Crystal; Space group; System; Theory; Remark; Quadrupole coupling eQVzz/h of ¹⁷O [MHz]; Net spin on the atom (in its Voronoi cell) [electrons]
monoclinic HfO2; P21/c; N on O's site next to S on O's site, charge 0, spin 1/2, on the O site with 4 Hf at a mean 2.20 Å and the O site with 3 Hf at a mean 2.08 Å, about C1 symmetry, nucleus: O with 3 Hf at 2.02 to 2.23 Å, 4.86 Å from the atom with the most spin; r2SCAN on HSE06 geometries; this charge is never the stable one; 0.77; 0.030